compound, space group, system, theory, result
Ti3Te, Pm-3n, "neutral Ti vacancy, 32-atom cell", r2SCAN, average outward breathing displacement of the defect's nearest neighbours 0.019 Å; maximum host-atom displacement 0.180 Å
BaV2O6 (barium metavanadate), C222, "Ti-for-vanadium substitution (site 1 of 2), 1 in 6", TASK, theoretical occupied-unoccupied gap 1.072 eV